DFT results

Formula  Symmetry  System  Theory  Result
YGaI2Cl2  P-1, no. 2  under biaxial strain of +2% in the (001) plane  rVV10  directionally averaged hole effective mass (harmonic mean) 0.805 m_0; total energy per atom referenced to zero strain 1.897 meV atom⁻¹; avg. in-plane stress (+ = tension) 0.417 GPa
TiW2Mn  P4/nmm, no. 129  -  PBEsol  computed bandgap 0.00 eV
HfHgS2  R-3m, no. 166  -  PET-OMAD-S (machine-learned potential)  elastic constant C44 4.63 GPa; Poisson's ratio (Voigt–Reuss–Hill average) 0.237
Fe2Pt7  P-62m, no. 189  -  EAM (force field)  elastic constant C44 21.98 GPa; Poisson's ratio (Voigt–Reuss–Hill average) 0.418; polycrystalline longitudinal sound velocity 3.741 km/s; transverse wave speed cT in a polycrystalline solid 1.401 km/s; Debye temperature from elastic constants 196.4 K
Au2WS4  I-42m, no. 121  -  LDA  directionally averaged hole effective mass (harmonic mean) 0.596 m_0; Voigt–Reuss–Hill shear modulus 25.40 GPa; Hill Young's modulus EH 63.56 GPa; elastic constant C11 131.4 GPa; elastic constant C12 24.87 GPa
Co5Pd  P-3m1, no. 164  -  MACE-MPA-0 (machine-learned potential)  compression modulus 187 GPa
Ti2WRuN4  P-6m2, no. 187  -  r2SCAN  density 9.117 g/cm^3; mean NN distance 2.086 angstrom; lattice parameter a 2.885 angstrom; lattice constant c 11.04 angstrom; avg. NN distance at the W site (6 neighbors) 2.129 angstrom
Ni2PtAl3  P3m1  -1% biaxial strain in the (10-10) plane  HLE17  near-Fermi-level density of states (DOS, window half-width ≈ 0.2 eV) 0.426 states/eV per atom